Simulation summary

We ran PBE on rutile SnO2 (P4_2/mnm, #136) and found that its hole mass (harmonic mean over directions) is 1.503 m_e.
We ran PBE on cubic TiSnO3 and found that its hole mass (harmonic mean over directions) is 0.367 m_e.
We ran SCAN on Se3Cl2 (P2_1/c, #14) (+2.4% strain along [100], no Poisson relaxation) (remark: doubtful) and found that its hole mass (harmonic mean over directions) is 1.707 m_e.
We ran PBEsol on rhombohedral AlBiO3 (ε_biax = -2.25% in the (0001) plane) and found that its hole mass (harmonic mean over directions) is 1.644 m_e, its energy relative to the unstrained cell is 15.41 meV/atom and its mean in-plane stress, positive in tension is -9.935 GPa.
We ran revPBE on Tl9Sb2AsS9 (P3m1) (remark: doubtful) and found that its hole mass (harmonic mean over directions) is 0.533 m_e.
When a sheet of MoV2O8 is calculated with LDA, the hole mass (harmonic mean over directions) is 6.358 m_e.
When ordered PbHgS1.5Se0.5 (P3m1, #156) (at a pressure of 1.5 GPa) is calculated with PBEsol (remark: doubtful: the gap is so narrow that the bands may be inverted), the hole mass (harmonic mean over directions) is 0.205 m_e.
When In3GaO6 (R3) (-1.5% biaxial strain in the (0001) plane) is calculated with RPBE (remark: doubtful), the hole mass (harmonic mean over directions) is 1.520 m_e.
We ran PBE on Ba3CdP2O (P4/mmm) (on the lattice of Ba3ZnP2O) and found that its hole mass (harmonic mean over directions) is 0.308 m_e.
When TaPb2AlO6 (Pmm2, #25) is calculated with r2SCAN, the hole mass (harmonic mean over directions) is 0.531 m_e.
We ran LDA on BAl5N5P (P3m1, #156) (+2.4% strain along [0001], no Poisson relaxation) and found that its hole mass (harmonic mean over directions) is 0.394 m_e, its energy relative to the unstrained cell is 6.790 meV/atom and its uniaxial stress, positive in tension is 9.079 GPa.
When Li2CdZnF6 (R3) (-1.5% biaxial strain in the (11-20) plane, other dimensions held) is calculated with PBEsol (remark: doubtful), the hole mass (harmonic mean over directions) is 3.567 m_e.
We ran PBE on TiSiO4 (Pmma, #51) (remark: doubtful) and found that its hole mass (harmonic mean over directions) is 1.341 m_e.
We ran PBE on In4Ga4P5As3 (Cm) (+0.8% uniaxial strain along [010]) (remark: doubtful: the gap is so narrow that the bands may be inverted) and found that its hole mass (harmonic mean over directions) is 0.063 m_e.
When ordered Mg0.2Zn0.8S (R3m, #160) is calculated with PBE, the hole mass (harmonic mean over directions) is 0.473 m_e.
When ordered CsPbCl1.5Br1.5 (Pmm2, #25) is calculated with r2SCAN, the hole mass (harmonic mean over directions) is 0.196 m_e.
We ran PBE+D3(BJ) on Sn2PtS5Se (Cm) and found that its hole mass (harmonic mean over directions) is 0.464 m_e.
We ran PBEsol on Cu7AgO4 (C2/m, #12) (ε_biax = +3% in the (001) plane) and found that its hole mass (harmonic mean over directions) is 0.875 m_e, its energy relative to the unstrained cell is 3.073 meV/atom and its mean in-plane stress, positive in tension is 1.282 GPa.
We ran r2SCAN on Cs3FBr2 (P-6m2) (remark: doubtful) and found that its hole mass (harmonic mean over directions) is 3.433 m_e.
We ran r2SCAN+D4 on MgSiAs2 (Pna2_1, #33) (same cell size and shape as MgSiP2) and found that its hole mass (harmonic mean over directions) is 0.379 m_e.
When AlAs (Pa-3, #205) is calculated with LAK, the hole mass (harmonic mean over directions) is 0.230 m_e.
We ran PBEsol+D3 on BiNaS2 (Cccm, #66) (remark: doubtful) and found that its hole mass (harmonic mean over directions) is 0.224 m_e.
We ran PBE on YNaC2O6 (C2, #5) (+1.6% strain along [100], no Poisson relaxation) and found that its hole mass (harmonic mean over directions) is 3.836 m_e, its energy relative to the unstrained cell is 0.676 meV/atom and its uniaxial stress, positive in tension is 1.480 GPa.
When ZrSi4GeN8 (I-4, #82) (biaxially strained by +1.6% in the (001) plane, cell otherwise fixed) is calculated with PBE (remark: doubtful), the hole mass (harmonic mean over directions) is 2.174 m_e.
When KSn4P3O12 (R3c) (+2.4% biaxial strain in the (0001) plane) is calculated with PBEsol (remark: doubtful: the cells may differ in a second way, such as a distortion that only some of them made, so their differences needn't come from the stated change), the hole mass (harmonic mean over directions) is 2.078 m_e.
When orthorhombic MgGeN2 is calculated with PBE, the hole mass (harmonic mean over directions) is 0.571 m_e.
When KGaSiO4 (P63) is calculated with PBEsol, the hole mass (harmonic mean over directions) is 2.517 m_e.
We ran rVV10 on ordered Sn0.2Ge0.8Se0.2Te0.8 (R3m, #160) (biaxially strained by +2.4% in the (0001) plane, cell otherwise fixed) (remark: doubtful) and found that its hole mass (harmonic mean over directions) is 0.325 m_e.
We ran PBEsol on InKS2 (R-3m, #166) (biaxially strained by +1.5% in the (0001) plane, cell otherwise fixed) and found that its hole mass (harmonic mean over directions) is 0.681 m_e, its energy relative to the unstrained cell is 3.812 meV/atom and its mean in-plane stress, positive in tension is 1.746 GPa.
When Y3Si6N11 (P4bm) (-2.25% biaxial strain in the (110) plane, other dimensions held) is calculated with GFN1-xTB (tight binding) (remark: doubtful), the hole mass (harmonic mean over directions) is 4.162 m_e.
We ran LDA on Al3P2As (Imm2) and found that its hole mass (harmonic mean over directions) is 0.341 m_e, its shear modulus (Hill average) is 47.07 GPa, its Young's modulus (Hill average) is 118.9 GPa, its Poisson's ratio (Hill average) is 0.263 and its Vickers hardness (empirical estimate) is 7.108 GPa.
We ran PBE+D3 on ordered Li4Si0.5Ge0.5O4 (Amm2, #38) ([010] axis strained uniaxially by +0.5%) and found that its hole mass (harmonic mean over directions) is 2.774 m_e.